PBE+U predicts that the (10-10) surface of wurtzite zinc(II) oxide (space group P63mc) (8.4 Å thick) (remark: doubtful: it includes the strain energy of another functional's geometry) has a surface energy per unit area of 0.93 J m⁻².
HSE06@PBE predicts that AlGaZn3N4 (space group Cc) has a calculated band-gap energy of 2.05 eV.
HSE gives a neutral native nitrogen interstitial in AlScN2 (space group P4/mmm) (supercell of 32 atoms) a calculated energy gap between occupied and unoccupied states of 0.586 eV, a total spin magnetic moment of the cell of 1 Bohr magnetons and a max. atomic spin moment m_s of 0.240 Bohr magnetons.
rev-vdW-DF2 gives bismuth on the copper site in Sn3CuO4 (space group P4mm) (1 out of 4) (remark: doubtful: the average over energy may be far from the value at the Fermi level itself, and can even change the other way) a density of states N(E) averaged over approximately E_F ± 0.4 eV of 0.104 states/eV per atom.
GGA-PBEsol predicts that SnSi7C8 (space group P3m1) has a calculated largest gap near E_F of 0.787 eV and a calculated energy gap between occupied and unoccupied states of 0.787 eV.
GGA-PBE gives CuAu-ordered AlGaAs2 (space group P-4m2) (remark: doubtful: it includes the strain energy of another functional's geometry) a mixing energy relative to GaAs and AlAs in the F-43m structure of 3.115 meV atom⁻¹.
HSE06@PBE gives the (11-20) surface of MgZnSe2 (space group P3m1) (4.1 Å film) a calculated band-gap energy of 3.81 eV.
rev-vdW-DF2 predicts that AuLi2CsS2 (space group C2/m) has a harmonic mean of the directional hole effective masses of 1.579 m0.